DFT results

Formula	Space group	Case	Method	Remark	Surface energy [J/m²]
(001)-oriented Ru2CoAl2 surface	I4/mmm	21.1 Å thick	PET-OMat-S (machine-learned potential)	-	1.24
(101)-oriented La4RhPd surface	P4/mcc	4.7 Å thick	r²SCAN+SOC	doubtful: it includes the strain energy of another functional's geometry	0.72
YbGa2Al2	I4/mmm	(100) surface, 4.1 Å film	PBEsol	-	1.09
(110)-oriented ordered BeSe0.5Te0.5 surface	I-42d	9.5 Å thick	PBEsol+D3	doubtful: it includes the strain energy of another functional's geometry	0.74
(110)-oriented MgHfNiZn surface	F-43m	6.7 Å thick	r²SCAN+rVV10	-	1.83
(101)-oriented Tl2WBr6 surface	I4/m	5.9 Å thick	r2SCAN	-	0.07
(111)-oriented HoIn3 surface	Pm-3m	5.3 Å thick	r2SCAN	-	0.74
Mo2C	P-31m	(10-10) surface, 18.0 Å film	HISS	doubtful: it includes the strain energy of another functional's geometry	3.46
(11-20)-oriented HfAuN surface	R-3m	10.5 Å thick	HSE06	doubtful: it includes the strain energy of another functional's geometry	1.41
(110)-oriented Zn3S2Se surface	Cmc21	7.6 Å thick	PBEsol	-	0.43
(311)-oriented Ir2Si surface	Fm-3m	11.8 Å thick	WC	doubtful: it includes the strain energy of another functional's geometry	2.59
(100)-oriented Y2Sb surface	P4/nmm	4.4 Å thick	HISS+SOC	doubtful: it includes the strain energy of another functional's geometry	0.97
SrZnO2	Pnma	(100) surface, 11.6 Å film	PBEsol	doubtful: the cells may differ in a second way, such as a distortion that only some of them made, so their differences needn't come from the stated change	1.16
(100)-oriented LaYbO3 perovskite surface	-	9.0 Å thick	PBEsol	-	1.06
(100)-oriented Na3GaI4 surface	I4/mmm	6.4 Å thick	PBEsol	-	0.11
(10-10)-oriented YScN2 surface	R-3m	6.7 Å thick	PET-MAD-S 1.6+D3(BJ) (machine-learned potential)	-	3.27
Nb3Si2	P4/mbm	(101) surface, 9.3 Å film	PBEsol	-	2.71
(110)-oriented Ti5Ru surface	P4/mmm	6.4 Å thick	r2SCAN	-	1.98
(100)-oriented NaLiZnO2 surface	C2/m	21.1 Å thick	SCAN+rVV10	doubtful: it includes the strain energy of another functional's geometry	0.66
(001)-oriented Sr2Au surface	Pnnm	11.2 Å thick	r²SCAN+SOC	-	0.56
MnBiO4	I41/amd	(110) surface, 7.7 Å film	r2SCAN	-	0.54
(11-20)-oriented FrK2H3 surface	P-3m1	4.1 Å thick	PBEsol	-	0.21
(11-20)-oriented Co2Cu5 surface	R-3m	3.7 Å thick	MEAM (force field)	-	1.60
VRuRhZn	F-43m	(110) surface, 6.3 Å film	HISS+SOC	doubtful: it includes the strain energy of another functional's geometry	2.89
TiAuAl	P-6m2	(11-20) surface, 10.9 Å film	EAM (force field)	-	0.97
(101)-oriented LaPdBi2 surface	P4/nmm	8.4 Å thick	PBEsol	-	0.75
(001)-oriented MoAl surface	Fd-3m	6.2 Å thick	EAM (force field)	-	1.64
PtAuCuIn	I-4m2	(100) surface, 8.0 Å film	r²SCAN+SOC	-	1.30
(001)-oriented Y2C surface	Fd-3m	12.8 Å thick	HSE06	doubtful: it includes the strain energy of another functional's geometry	0.89
CaAg2Zn2	I4/mmm	(100) surface, 4.1 Å film	r2SCAN	-	0.83
TaCo4Ga3	I4/mmm	(100) surface, 8.2 Å film	HISS	doubtful: it includes the strain energy of another functional's geometry	1.47
(110)-oriented NbVRu2 surface	P4/mmm	8.2 Å thick	PET-MAD-S 1.6 (machine-learned potential)	-	2.74